Compound & Space group & Case & Theory & Remark & Result \\
\hline
orthorhombic SrBaGeO$_4$ & No. 19 & calculated at 300 K & r²SCAN & - & κ$_L$ ∥ a (within one 100 nm grain) 1.1 W m-1 K-1; phonon thermal conductivity in the b direction inside one 100 nm grain 1.1 W m-1 K-1; c-axis lattice thermal conductivity of a single 100 nm grain 1.0 W m-1 K-1 \\
K2ZnGe2O6 & C2221 & holes & r2SCAN with spin–orbit coupling & - & Seebeck coefficient (1e+18 cm⁻³ doping, 900 K) 825 μV K⁻¹; Seebeck coefficient (1e+19 cm⁻³ doping, 900 K) 627 μV K⁻¹; Seebeck coefficient (1e+20 cm⁻³ doping, 900 K) 429 μV K⁻¹; Seebeck coefficient (1e+21 cm⁻³ doping, 900 K) 234 μV K⁻¹ \\
orthorhombic La$_3$SbN$_2$ & No. 59 & free holes & r2SCAN with spin–orbit coupling & The undoped crystal's own electrons and holes change the coefficient by 10 μV/K or more up to 10¹⁸ per cm³ at 300 K, up to 10¹⁹ at 600 K and up to 10²⁰ at 900 K, and the second set's often at heavier doping and lower temperature too. Those values hang on the gap, and on giving electrons and holes the same relaxation time. r2SCAN usually makes a gap too narrow. HSE06 gives these bands a gap of 0.25 eV & maximum PF/τ at room temperature 6.7 ×10¹⁰ W/(m K² s); maximum PF/τ at 600 K 16 ×10¹⁰ W/(m K² s); maximum PF/τ at 900 K 22 ×10¹⁰ W/(m K² s) \\
orthorhombic SnPtTe & No. 29 & - & r2SCAN with spin–orbit coupling & The undoped crystal's own electrons and holes change the coefficient by 10 μV/K or more up to 10¹⁹ per cm³ at 300 K, up to 10²⁰ at 600 K and up to 10²⁰ at 900 K, and the second set's often at heavier doping and lower temperature too. Those values hang on the gap, and on giving electrons and holes the same relaxation time. r2SCAN usually makes a gap too narrow. HSE06 gives these bands a gap of 0.17 eV & intrinsic S$_{aa}$(300 K) 27 μV K⁻¹; intrinsic S$_{aa}$(600 K) 22 μV K⁻¹; intrinsic S$_{aa}$(900 K) 9 μV K⁻¹; intrinsic S$_{bb}$(300 K) 247 μV K⁻¹; intrinsic S$_{bb}$(600 K) 194 μV K⁻¹; intrinsic S$_{bb}$(900 K) 121 μV K⁻¹ \\